DFT results

Calculations on the neutral antimony vacancy (V_Sb) in tetragonal GaB4P4Sb (space group I-4) (vs. pure elements, 40 atoms/cell) with PET-OMat-S (machine-learned potential) yield a formation enthalpy of 3.4 eV.